{"formula": "Pt1 Se2", "sg": "P-3m1, trigonal", "case": "cleavage on the (0001) plane, 1T polytype, cut between atomic planes 2.70 Å apart, with Se outermost on both sides", "xc": "r²SCAN+rVV10", "rigid-body separation energy E_sep at a crack opening of 0.15 Å [J/m²]": 0.004, "rigid-body separation energy E_sep at a crack opening of 0.3 Å [J/m²]": 0.015, "rigid-body separation energy E_sep at a crack opening of 0.45 Å [J/m²]": 0.032, "rigid-body separation energy E_sep at a crack opening of 0.6 Å [J/m²]": 0.052, "rigid-body separation energy E_sep at a crack opening of 0.8 Å [J/m²]": 0.082, "rigid-body separation energy E_sep at a crack opening of 0.9 Å [J/m²]": 0.097}
{"formula": "N1 Ta1", "sg": "Fm-3m, cubic", "case": "cleavage on the (110) plane, cut between atomic planes 1.55 Å apart, with Ta and N outermost on both sides", "xc": "DFT (r2SCAN)", "remark": "in r2SCAN the structure is unstable, or nearly so, even before it's strained; r2SCAN probably overstates the clean faces' magnetism", "rigid-body separation energy E_sep at a crack opening of 0.15 Å [J/m²]": 0.191, "rigid-body separation energy E_sep at a crack opening of 0.3 Å [J/m²]": 0.635, "rigid-body separation energy E_sep at a crack opening of 0.45 Å [J/m²]": 1.187, "rigid-body separation energy E_sep at a crack opening of 0.49 Å [J/m²]": 1.339, "rigid-body separation energy E_sep at a crack opening of 0.6 Å [J/m²]": 1.756, "rigid-body separation energy E_sep at a crack opening of 0.8 Å [J/m²]": 2.455}